* the reaction HfCp(NH)Cl2* → HfCp(NH)Cl* + Cl* on Hf/N-terminated HfN(100): r2SCAN+rVV10//rev-vdW-DF2 (remark: this method puts whole depositions too far uphill) reaction energy at infinite separation of the adsorbed species -0.21 eV
* Si(100)(2×1) with two H atoms per dimer (one on each Si), etch step (*Si)2SiI2 → the surface without it + SiI2(g) (SiI2 leaving; once the site has reacted with 1 HI), 1.18 nm² surface cell: HSE06-D3(BJ)//r2SCAN+rVV10 with a ωB97M-V cluster correction (remark: r2SCAN+rVV10 missed its lab check on desorption) net energy change of the reaction ending in isolated products 3.50 eV